Calculated properties

orthorhombic TlCuHfS3 (space group Cmcm, No. 63) by HSE06 hybrid DFT → calculated band gap 1.8 eV
zinc-blende CdS (space group F-43m), Ir substituting for Cd, 1 in 16 by DFT (PBEsol) → total spin magnetic moment of the cell 2.999 Bohr magnetons, maximum local spin moment 1.309 Bohr magnetons
HfCoAl2, thin (001)-oriented layer, ~13 Å thick, indexed on the ordered crystal's axes, outermost Al replaced by Ga by HISS → calculated band gap 0.0 eV
tetragonal Nb7Ru (space group I4/mmm, No. 139), neutral vacancy on the Nb sublattice (site 1 of 3), calculated in a cell of 32 atoms by r2SCAN+D3(BJ)+SOC → density of electronic states g(E) within roughly 0.4 eV on either side of the Fermi level 0.899 states/eV per atom